{"formula": "NiGaO3", "sg": "No. 2", "xc": "r2SCAN+U", "energy separation to the next valence band of the same spin [eV]": 0.01}
{"formula": "NaC10NF14", "sg": "P-1", "xc": "r2SCAN+rVV10", "average Bader volume per Na atom [Å3]": 8.4, "average Bader volume per C atom [Å3]": 6.2, "average Bader volume per N atom [Å3]": 12.9, "average Bader volume per F atom [Å3]": 14.2}
{"formula": "TlBe2VF8", "sg": "No. 148", "xc": "r2SCAN+U", "effective density of states for holes at room temperature [cm⁻³]": 2.2e+21, "energy separation to the next valence band of the same spin [eV]": 0.00, "E_VBM − E_VBM(opposite spin) [eV]": 0.91}
{"formula": "AgBiMo2O8", "sg": "No. 82", "xc": "r2SCAN shifted to the HSE06 gap + spin-orbit coupling", "long-wavelength refractive index": 2.37, "high-frequency dielectric constant": 5.61, "real refractive index (589 nm)": 2.49, "Δn(λ → ∞)": 0.106, "589 nm birefringence": 0.137, "V-number": 14}
{"formula": "La2Pd4CuZn3", "sg": "No. 115", "xc": "r²SCAN", "unscreened Drude plasma frequency ħω_p [eV]": 4.18, "lowest bare plasma energy over all polarisations [eV]": 3.88, "lowest plasmon frequency [eV]": 10.88, "localised surface plasmon Q factor (−ε_1/ε_2) for 633 nm light": 0.37, "total solar absorptance of an opaque surface [%]": 37, "VLT (10 nm film) [%]": 31}
{"formula": "Ca2Ge3", "sg": "No. 63", "xc": "r²SCAN", "D(E_F) [per eV per atom]": 0.34}
{"formula": "CaV2O4", "sg": "No. 14", "xc": "r2SCAN+U", "electron DOS effective mass [m₀]": 13, "effective DOS N_c (T = 300 K) [cm⁻³]": 1.1e+21, "separation between the lowest conduction band and the next one of the same spin [eV]": 0.00, "hole eff. mass [m₀]": 9.9, "density of states effective mass of holes [m₀]": 11, "effective density of states for holes at room temperature [cm⁻³]": 8.8e+20}
{"formula": "La3Ga4", "sg": "Immm", "xc": "r²SCAN", "ΔE_f [eV atom⁻¹]": -0.74}
{"formula": "BiMg30CoO32", "sg": "P4/mmm", "xc": "r2SCAN+U", "net magnetic moment μ [μB per atom]": 0.03}
{"formula": "Hf3Au2Al4", "sg": "No. 12", "xc": "r²SCAN", "real part of the dielectric function at 633 nm": 2.8, "imaginary dielectric function ε_2(633 nm)": 20}
{"formula": "HgMnS2", "sg": "No. 166", "xc": "r²SCAN", "energy separation to the next valence band of the same spin [eV]": 0.00}
{"formula": "Cu2ZnGeTe4", "sg": "I-42m", "xc": "r2SCAN+rVV10", "average Bader volume per Cu atom [Å3]": 16.6, "average Bader volume per Zn atom [Å3]": 17.2, "average Bader volume per Ge atom [Å3]": 21.1, "average Bader volume per Te atom [Å3]": 35.6}
{"formula": "Eu3InO6", "sg": "Cmc21", "xc": "r²SCAN", "volume per atom [Å3/atom]": 14.6}
{"formula": "La2MgAg4Sn3", "sg": "No. 115", "xc": "r²SCAN", "average Bader volume per La atom [Å3]": 25.0, "average Bader volume per Mg atom [Å3]": 7.8, "average Bader volume per Ag atom [Å3]": 25.4, "average Bader volume per Sn atom [Å3]": 27.6}
{"formula": "Sc6Ag5", "sg": "No. 71", "xc": "r²SCAN", "width of the energy range where the principal components of Re ε differ in sign [eV]": 0.00, "mean imaginary part of the interband dielectric function from 800 to 2500 nm": 34}
{"formula": "NiPd3Sn6", "sg": "No. 14", "xc": "r²SCAN", "ΔE_f [eV atom⁻¹]": -0.26}